Computed values

Y2CF2 (space group P-3m1), (11-20) surface, 5.4 Å film by r2SCAN => electron affinity 2.25 eV
monoclinic MoSi₂O₆ (space group C2/c), neutral copper at an interstitial site, 36-site supercell by PBEsol => density of states within about 0.4 eV of the Fermi level 0.203 states/eV per atom, spin polarisation near the Fermi level 12.25 %, largest spin moment on one atom 0.201 μB
Rh2ZnSn4 (space group R-3m), Ga substituting for Zn, 1 in 4 by r2SCAN+SOC => substitution energy -0.19 eV
monoclinic La₃Ni₈Au (space group Cm), neutral lanthanum-site vacancy (next to 3 Au, 1 La and 12 Ni), 36-site supercell by r2SCAN+SOC (remark: doubtful: a label or description may not fit the structure that was computed) => density of states within about 0.4 eV of the Fermi level 0.800 states/eV per atom
full-Heusler YPd₂Sn, (110)-oriented surface, slab thickness = 7.1 Å by r2SCAN => density of states within about 0.2 eV of the Fermi level 0.381 states/eV per atom
monoclinic Tl₂ZrS₃ (space group P2₁/m), antimony incorporated on the zirconium sublattice, substituted fraction x = 1/4 by r2SCAN+rVV10 => lattice constant a 7.923 Å, lattice constant b 3.802 Å, lattice constant c 10.23 Å, mean distance from the doped site to its 6 nearest neighbours 2.623 Å, change in volume per atom 0.816 %
tetragonal Sc₂NbSi₂ (space group P4/mbm), tungsten incorporated on the scandium sublattice, substituted fraction x = 1/12 by BLYP (remark: doubtful: it includes the strain energy of another functional's geometry) => substitution energy 1.12 eV
AgHS (space group C2/m), Se substituting for S, 1 in 16 by SevenNet-l3i5 (machine-learned potential) => substitution energy 0.28 eV